Computed values

Within DFT (PBEsol), monoclinic HgZn2MgSTe3 (Pm) is found to have a cell volume per atom of 28.4 Å³ per atom.

monoclinic Ta2Nb2S7Te (Pm) was studied in DFT-LDA, where its theoretical VBM–CBM gap equals 0.00 eV.